Calculations on scheelite-type NaLaMo2O8 [#82] with r2SCAN shifted to the HSE06 gap yield a real part of the refractive index at 589 nm with the electric field perpendicular to c of 2.12 and a refractive index for 589 nm light polarised parallel to the c-axis of 2.07. In experiments on NaLaMo2O8 (I41/a), the refractive index is 1.97 (single crystal, approximate, 1-10% Nd-doped laser crystal).
Calculations on C7H5LaO7S [#2] with r2SCAN+rVV10 shifted to the HSE06 gap yield a refractive index at 589 nm for light polarized at 24° to b of 1.62, a refractive index at 589 nm for light polarized at 28° to a of 1.90 and a principal refractive index at 589 nm (axis nearly normal to the ab plane) of 1.99.